[r2SCAN+rVV10] imidazole adsorbed on amorphous Al2O3 with 7.2 OH per nm², coverage 0.90 per nm², intact (remark: one small patch, and a learned potential made the glass; the surface is metastable, as it has a lower form): shortest bond from adsorbate N to surface Al = 2.00 Å, largest adsorption-induced change in C-N bond length = -0.014 Å
[rev-vdW-DF2] EtNH2 adsorbed on bare NiAl(110), coverage 1.08 per nm², intact: shortest bond from adsorbate N to surface Al = 2.08 Å